PBEsol run on (0001) surface of β-Si₃N₄ bearing 6.0 NH₂ and 6.0 NH per square nanometer, band of the antisymmetric C-H stretch of CH3 bonded to C (4 modes per cell) at the reacting site before the step N-Hf(NH2)(NEtMe)2* + NH3 → N-Hf(NH2)2(NEtMe)* + HNEtMe (earlier: Hf(NEtMe)4 binds at N-H and loses NEtMe as HNEtMe, then NH3 replaces the grafted group's NEtMe with NH2, releasing HNEtMe), supercell cross-section 1.5 nm² (remark: not checked against measurements) finished: IR band intensity per simulation cell (electric field along the surface normal) = 21 km/mol
ωB97M-V//r²SCAN+rVV10 run on bare (001) surface of monoclinic ZrO₂, etch step ClF3(g) → ClF (near the surface, with no covalent bond to it) + 2 F (each on 2 Zr), with the surface's O-Zr and O-O formed (ClF3 breaking its Cl-F bond), 1.07 nm^2 surface supercell (remark: not checked against measurements; other bonds change too; the surface is metastable, as it has a lower form) finished: energy of the product relative to the separated reactants = -4.79 eV
HSE06 run on ordered AlSb₀.₇₅As₀.₂₅ [No. 215], boron-for-arsenic substitution (B_As), ordered alloy finished: B–Al nearest-neighbour bond length for charge 0 = 2.11 Å, distance of the B atom from the lattice site, charge 0 = 0.06 Å, B–Al nearest-neighbour bond length for charge -1 = 2.11 Å, distance of the B atom from the lattice site, charge -1 = 0.00 Å, B–Al nearest-neighbour bond length for charge -2 = 2.11 Å, distance of the B atom from the lattice site, charge -2 = 0.01 Å
HSE06 run on ferroelectric orthorhombic hafnium oxide, tungsten-for-hafnium substitution (W_Hf), charge 0, spin 1, about C1 symmetry, nucleus: W with 7 O at 2.04 to 2.25 Å, part of the defect and with the most spin (remark: transition-metal guests' couplings missed their lab check; much of the isotropic part may be the PAW potential's error; the PAW potential made test molecules' isotropic parts too large; the electron may be partly the host's own; the orbital term is left out, and may be large; the isotropic part lacks core polarization; in a test radical the isotropic part was over 25% off the all-electron value) finished: A_iso(¹⁸³W) = -184 MHz
r2SCAN run on pristine Si(100) in the p(2×2) buckled-dimer reconstruction after an uptake of 10.2 H atoms nm⁻², recoil ejection of H from the surface, primary knock-on atom H in the topmost position, 1 H–Si bond to the slab, directed along the normal toward vacuum, 1.18 nm² cell, 0 K finished: initial length of the H–Si bond to the surface = 1.49 Å, atoms-in-molecules (AIM) charge on the kicked H before the impulse = -0.61 e
LC-ωPBE-D3(BJ)/SMD//B3LYP-D4 run on the aqueous oxidation of the Si-Si bond of SiH(SiH3)2-SiH3 (a cluster model of silicon) by H2O2 with HCl, 3 further explicit waters, etchant at 1 mol/L, its parts already together, one-step oxidation (remark: this method missed its lab check) finished: GTS − G_reactants (separated reactants) for making 2 Si-O bonds, breaking Si-Si and O-O and transferring 2 H, at 25 °C = 162.4 kJ mol⁻¹
rev-vdW-DF2 run on Sc_Co in CoSi(100) (Co/Si-terminated, site depth 0.9 Å), Sc shifts off the site during geometry optimization finished: h_Sc above the clean-surface top atomic plane = -0.31 Å, displacement Δr of Sc from its nominal lattice site = 0.83 Å, nearest-neighbor Sc–Si distance = 2.60 Å, nearest-neighbor Sc–Co distance = 2.66 Å, Bader charge on Sc = 1.42 e, maximum relaxation distance of any host atom = 1.20 Å
ωB97X-D3(BJ) run on product complex of the gas-phase ligand exchange Ir(hfac)(CO)2 + SiH3N(CH3)2 → Ir(N(CH3)2)(CO)2 + SiH3OC(CF3)(CHC(CF3)(O)), singlet; hfac: hexafluoroacetylacetonate finished: S − ΣS(free reactants) at 298 K, 1 bar = -208.6 J/(mol K), r_Ir–Si (extra reactant–reactant bond) = 2.73 Å, Mayer bond order for the additional inter-reactant Ir-Si bond = 0.22, r_Ir–H (extra reactant–reactant bond) = 1.71 Å, Mayer bond order for the additional inter-reactant Ir-H bond = 0.48, overall charge on the first reactant's atoms by Hirshfeld (stockholder) partitioning = -0.04 e
HSE06 + one-dimensional multiphonon theory run on AlAs (aluminum arsenide), hydrogen interstitial (Hᵢ), M_tot = 0 μ_B at q = +1, M_tot = 1 μ_B at q = 0 (remark: one charge is never the lowest (negative U); one vibration describes it poorly; from an extrapolated curve; such values missed their lab check badly, and real capture can be far faster) finished: direct multiphonon electron capture cross-section at room temperature, charge state +1 = 2.1e-14 cm², direct multiphonon electron capture cross-section at 150 K, charge state +1 = 1.1e-15 cm², direct multiphonon electron capture cross-section at 450 K, charge state +1 = 4.9e-14 cm², Cn (300 K, direct multiphonon capture, defect charge q = +1 before capture) = 4.2e-07 cm³/s, activation energy of the electron capture cross-section near 300 K, charge state +1 = 0.07 eV
RPBE//rev-vdW-DF2 run on CNH(ads) → NH(ads) + C(ads) on mixed-terminated (Al/Co) CoAl(110) (remark: not checked against measurements) finished: ΔEr (each adsorbed species calculated separately) = -0.03 eV
r²SCAN+rVV10 run on H-terminated Ge(111) with one H per top-layer Ge atom, etch step (*Ge)2GeI2 + HI(g) → (*Ge)GeI3 + *GeH (HI breaking the Ge-Ge back bond; once the site has reacted with 1 HI), 1.25 nm^2 surface supercell finished: d(Ge–I) of the new bond in the product = 2.59 Å, d(Ge–H) of the new bond in the product = 1.53 Å
DD-PBE0 on HSE06 geometries run on 4H-SiC [P63mc], Al on Si's site next to B on C's site, 4H polytype, charge -1, spin 1/2, on the hexagonal site of Si and the quasi-cubic site of C, about Cs symmetry, nucleus: Si with 3 C at 1.89 to 1.90 Å and 1 B at 1.91 Å, 1.91 Å from the atom with the most spin (remark: the isotropic part lacks core polarization) finished: ²⁹Si Fermi contact term = 20.1 MHz, b(²⁹Si) (A∥ = a + 2b) = 0.93 MHz
r2SCAN run on cubic yttrium oxide [No. 206], calcium–zirconium complex (Ca_Y–Zr_Y), charge 0, on the Y site with 6 O at 2.28 Å and the Y site with 6 O at 2.25 to 2.33 Å, atom: Zr with 6 O at 2.06 to 2.23 Å, part of the defect finished: QTAIM atomic charge of Zr in the ground state = 2.61 e
HSE06 on r²SCAN geometries run on non-crystalline In–Ga–Zn oxide with [In]:[Ga]:[Zn] = 4:1:1, Ga atom (bonded to 4 O; 2.94 Å from the defect) at an O vacancy holding one H (charge -1; as H on metal; the missing O was bonded to 2 In, 1 Ga and 1 Zn; nearest metals Zn at 2.0 Å, In at 2.2 Å, In at 2.3 Å, Ga at 2.5 Å and Ga at 3.3 Å) (remark: such values missed their lab check; a learned potential made the glass; it may ionize in a larger cell; metals trap two of the electrons, and in HSE06 such forms are almost never as stable as charge +1) finished: ⁷¹Ga quadrupolar coupling constant C_Q = 15.0 MHz
r²SCAN+rVV10 run on single W adatom on Cu(100) with Co in a quarter of its top layer (remark: this method missed its lab check on metal adatoms; the adatom is metastable, as it's lower once it enters or rearranges the surface; functionals disagree on its spin; the added element's arrangement is assumed) finished: E_ads (vs. isolated atom, negative = bound) = -4.026 eV
r2SCAN run on molybdenum-doped Ga₂O₃ in the α (R-3c) phase (Mo on 6.25% of Ga sites, 2.6×10²¹ Mo atoms per cm³), neutral dopants in a periodic supercell, undoped r2SCAN lattice parameters, without SOC (remark: not checked against measurements) finished: conduction electron group velocity as a fraction of the undoped band's at the filling level for one electron per dopant atom, corrected for folding by the dopant superlattice = 0.86, unfolded conduction band (CB) weight at the Fermi level for an electron density equal to the dopant density = 79 %, Mo character of the conduction band at the Fermi level corresponding to one electron per dopant = 12 %, wavefunction weight of the undoped conduction band on the replaced atom, at the nominal Fermi level for one electron per impurity atom = 3.2 %